Simulation summary

We ran r²SCAN+rVV10 on Pb2TiTaO6 (P4/mmm) (remark: doubtful: it includes the strain energy of another functional's geometry) and found that its formation enthalpy is -2.5 eV/atom. We ran PBEsol on Ba2BiNbO6 (Amm2) and found that its formation enthalpy is -2.5 eV/atom. We ran LDA on C₃PbSi₃Sn (P3m1) (remark: doubtful: it includes the strain energy of another functional's geometry) and found that its formation enthalpy is 0.0 eV/atom. We ran PBE on HfSnS4 (Cmmm) and found that its formation enthalpy is -0.8 eV/atom. We ran SevenNet-l3i5 (machine-learned potential) on LiLaSn2O6 (I-42m) and found that its formation enthalpy is -2.1 eV/atom. We ran LDA on Al₂B₂N₅Sc (R3m) (remark: doubtful: it includes the strain energy of another functional's geometry) and found that its formation enthalpy is -1.3 eV/atom. When AgCuPd₂ (C2/m) is calculated with PET-OMat-S (machine-learned potential), the formation enthalpy is -0.1 eV/atom. We ran revTPSS on As₂BeSn (R3m) and found that its formation enthalpy is -0.1 eV/atom. When La₂Pd₂SnZn (Pc) is calculated with PBEsol, the formation enthalpy is -0.7 eV/atom. We ran PET-OMat-S (machine-learned potential) on Nb5As6 (P63/mcm) and found that its formation enthalpy is -0.4 eV/atom. We ran r2SCAN on a sheet of MgZnBr4 and found that its formation enthalpy is -1.5 eV/atom. When FeLuSi₂ (Pnma) is calculated with PBE, the formation enthalpy is -0.6 eV/atom. We ran PBE on Ca₂LiNi₇ (P4̄m2) and found that its formation enthalpy is 0.0 eV/atom. When LaO₆PbSn₂ (R32) is calculated with SevenNet-l3i5 (machine-learned potential), the formation enthalpy is -1.9 eV/atom. When Ge₂Se₃Sn (Cm) is calculated with MACE-MPA-0 (machine-learned potential), the formation enthalpy is -0.3 eV/atom. Experiment gives AlH3O3 (amorphous) a formation enthalpy of -1273 kJ/mol (298 K). When AlH₃O₃ (P2₁2₁2₁) is calculated with LDA (remark: doubtful: it includes the strain energy of another functional's geometry), the formation enthalpy is -2.1 eV/atom. We ran PET-MAD-S 1.6+D3(BJ) (machine-learned potential) on ordered GaTe₀.₅Se₀.₅ (R3m) and found that its formation enthalpy is -0.5 eV/atom. When KScTi2O6 (Pmm2) is calculated with PBE (remark: doubtful: it includes the strain energy of another functional's geometry), the formation enthalpy is -2.9 eV/atom. When CdO₂Sn (P4mm) is calculated with PBE+D3(BJ), the formation enthalpy is -1.0 eV/atom. Experiment gives TaN (phase not stated) a formation enthalpy of -58.2 kcal/mol (298 K). When TaN (P63/mmc) is calculated with LDA (remark: doubtful: it includes the strain energy of another functional's geometry), the formation enthalpy is -1.4 eV/atom. We ran PBE on HfO₆SnSr₂ (P4/mmm) (remark: doubtful: it includes the strain energy of another functional's geometry) and found that its formation enthalpy is -2.8 eV/atom. We ran PBE on SnGe3Se4 (Cmmm) and found that its formation enthalpy is -0.3 eV/atom. We ran PBEsol on GaInO₃ (R3̄) and found that its formation enthalpy is -1.8 eV/atom. Measurements on SiO2 (alpha quartz, P3121) find a formation enthalpy of -910.94 kJ/mol. We ran r²SCAN+D3(BJ) on fluorite-type silicon(IV) oxide (remark: doubtful: it includes the strain energy of another functional's geometry) and found that its formation enthalpy is -1.7 eV/atom. We ran PBE on FeGa₁₀Y₂ (I4/mmm) and found that its formation enthalpy is -0.3 eV/atom. Measurements on BN (P63/mmc) find a formation enthalpy of -254.4 kJ/mol, or -1.318 eV/atom (hexagonal, 298 K). When h-boron nitride (P6₃/mmc) is calculated with vdW-DF-cx (remark: doubtful: it includes the strain energy of another functional's geometry), the formation enthalpy is -1.3 eV/atom. We ran rSCAN on TiSiO₄ (titanium orthosilicate) (Cmmm) (remark: doubtful: it includes the strain energy of another functional's geometry) and found that its formation enthalpy is -3.0 eV/atom. When BSc₃Tl (Pm3̄m) is calculated with PBE, the formation enthalpy is -0.4 eV/atom. When AlO₆Sr₂V (P4/mmm) is calculated with PBE (remark: doubtful: it includes the strain energy of another functional's geometry), the formation enthalpy is -2.8 eV/atom. When Ga3PAs2 (Imm2) is calculated with rSCAN (remark: doubtful: it includes the strain energy of another functional's geometry), the formation enthalpy is -0.5 eV/atom. When IrMo (P6̄m2) is calculated with rSCAN, the formation enthalpy is -0.2 eV/atom. We ran PET-MAD-S 1.6 (machine-learned potential) on TaW2Mo (Pmmm) and found that its formation enthalpy is -0.1 eV/atom.